Simulation summary

NbFeRh6 [No. 123]
functional: r²SCAN
EFG tensor eigenvalue Vzz for Nb: -1.58 ×10²¹ V/m²
EFG asymmetry parameter η at the Nb site: 0.00
magnitude of e²qQ/h at the Nb site: 12.2 MHz
highest pure quadrupole resonance frequency of niobium: 2.04 MHz
EFG tensor eigenvalue Vzz for Fe: 0.54 ×10²¹ V/m²
EFG asymmetry parameter η at the Fe site: 0.00

CaLaRu2Ge2 [No. 99]
functional: r²SCAN
EFG tensor eigenvalue Vzz for Ca: -0.84 ×10²¹ V/m²
EFG asymmetry parameter η at the Ca site: 0.00
magnitude of e²qQ/h at the Ca site: 0.827 MHz
highest pure quadrupole resonance frequency of calcium: 0.177 MHz
EFG tensor eigenvalue Vzz for La: -4.18 ×10²¹ V/m²
EFG asymmetry parameter η at the La site: 0.00